Task: estimate the r2SCAN+rVV10 result for Au2BaS6Te2 [P-1, No. 2] (remark: without LO-TO splitting).
Answer: maximum zone-center phonon frequency (no LO-TO splitting) 365 cm⁻¹